Task: estimate the rev-vdW-DF2 result for TaWSe3Te [P3m1].
Answer: near-Fermi-level density of states (DOS, window half-width ≈ 0.4 eV) 0.422 states/eV per atom

Task: estimate the AM05 result for SnSi3 [P3m1].
Answer: near-Fermi-level density of states (DOS, window half-width ≈ 0.4 eV) 0.090 states/eV per atom

Task: estimate the PBEsol result for cadmium replacing silver (CdAg) (site 3 of 3) in CoAg [P-3m1] (16.7% Cd substitution).
Answer: near-Fermi-level density of states (DOS, window half-width ≈ 0.4 eV) 0.837 states/eV per atom, spin polarization P close to the Fermi level -58.06 %, net spin magnetic moment per cell 9.628 Bohr magnetons and highest spin moment of any atom 1.732 Bohr magnetons

Q: What does PBEsol give for TiCo2Al2 [I4/mmm] (remark: doubtful: the average over energy may be far from the value at the Fermi level itself, and can even change the other way)?
A: The near-Fermi-level density of states (DOS, window half-width ≈ 0.4 eV) is 0.932 states/eV per atom and the spin polarization P close to the Fermi level is -28.78 %.

Q: What does PBEsol give for scandium replacing yttrium (ScY) in YPdZn [P31m] (1-in-9 replacement)?
A: The near-Fermi-level density of states (DOS, window half-width ≈ 0.4 eV) is 0.653 states/eV per atom.

Q: What does r2SCAN give for Au8Cu6InGa [Cmmm]?
A: The near-Fermi-level density of states (DOS, window half-width ≈ 0.4 eV) is 0.289 states/eV per atom.

Q: What does HSE06 give for a neutral selenium vacancy defect (VSe) (next to 1 Sn and 2 Ta) in a sheet of TaSn2Se6 (27-site supercell)?
A: The near-Fermi-level density of states (DOS, window half-width ≈ 0.4 eV) is 0.186 states/eV per atom.

Task: estimate the r2SCAN-L result for Bi2O2Te [I4/mmm].
Answer: near-Fermi-level density of states (DOS, window half-width ≈ 0.4 eV) 0.048 states/eV per atom

Task: estimate the MGGAC result for HfTi3C2 [P6_3/mmc].
Answer: near-Fermi-level density of states (DOS, window half-width ≈ 0.4 eV) 0.542 states/eV per atom

Q: What does r2SCAN+D3(BJ) give for a neutral carbon vacancy defect (VC) (next to 6 Ti) in HfNbTi3C5 [I4mm] (50-site supercell)?
A: The near-Fermi-level density of states (DOS, window half-width ≈ 0.4 eV) is 0.221 states/eV per atom.

Q: What does r2SCAN give for palladium replacing ruthenium (PdRu) in CaRu2Ga3 [Cmcm] (1-in-8 replacement)?
A: The near-Fermi-level density of states (DOS, window half-width ≈ 0.4 eV) is 0.508 states/eV per atom.

Q: What does r2SCAN give for In2B4SbAs5 [Cm]?
A: The near-Fermi-level density of states (DOS, window half-width ≈ 0.4 eV) is 0.244 states/eV per atom.

Q: What does r2SCAN give for a neutral H interstitial in Al4NAs3 [C2] (48-atom cell)?
A: The near-Fermi-level density of states (DOS, window half-width ≈ 0.4 eV) is 0.138 states/eV per atom.

Task: estimate the LDA result for Co3Cu2Al8 [Cmmm].
Answer: near-Fermi-level density of states (DOS, window half-width ≈ 0.4 eV) 0.388 states/eV per atom

Task: estimate the r2SCAN+SOC result for indium replacing gallium (InGa) in Ti6Ga2P [P-62m] (1-in-6 replacement).
Answer: near-Fermi-level density of states (DOS, window half-width ≈ 0.4 eV) 0.876 states/eV per atom

Q: What does r2SCAN give for D022 VAl3?
A: The near-Fermi-level density of states (DOS, window half-width ≈ 0.4 eV) is 0.248 states/eV per atom.

Q: What does BLYP give for Mn2IrGa [P4/mmm] (remark: not the ground state; doubtful: the average over energy may be far from the value at the Fermi level itself, and can even change the other way)?
A: The near-Fermi-level density of states (DOS, window half-width ≈ 0.4 eV) is 0.854 states/eV per atom and the spin polarization P close to the Fermi level is 4.75 %.

Task: estimate the PBEsol result for NiAl5 [I4/mcm].
Answer: near-Fermi-level density of states (DOS, window half-width ≈ 0.4 eV) 0.290 states/eV per atom

Q: What does SG4 give for Hf substituting for Zr in Sc3ZrGe2C2 [P3m1] (1 in 4)?
A: The near-Fermi-level density of states (DOS, window half-width ≈ 0.4 eV) is 0.298 states/eV per atom.

Task: estimate the HISS result for a neutral Sb vacancy in BaFe4Sb12 [Im-3] (34-atom cell).
Answer: near-Fermi-level density of states (DOS, window half-width ≈ 0.4 eV) 0.196 states/eV per atom, spin polarization P close to the Fermi level 51.72 %, net spin magnetic moment per cell 11.01 Bohr magnetons and highest spin moment of any atom 2.520 Bohr magnetons

Q: What does r2SCAN-L give for the neutral hydrogen interstitial (H_i) in ScRu6P4 [P-6m2] (33-site supercell)?
A: The near-Fermi-level density of states (DOS, window half-width ≈ 0.4 eV) is 0.433 states/eV per atom.

Q: What does WC give for S substituting for C in tetragonal YC2 [I4/mmm] (10% S)?
A: The near-Fermi-level density of states (DOS, window half-width ≈ 0.4 eV) is 0.230 states/eV per atom.

Task: estimate the HSE06 result for S substituting for Se in Hf6PtSe2 [P31m] (1 in 12).
Answer: near-Fermi-level density of states (DOS, window half-width ≈ 0.4 eV) 0.427 states/eV per atom

Task: estimate the PBEsol result for La5Sn3O [P6_3/mcm].
Answer: near-Fermi-level density of states (DOS, window half-width ≈ 0.4 eV) 0.725 states/eV per atom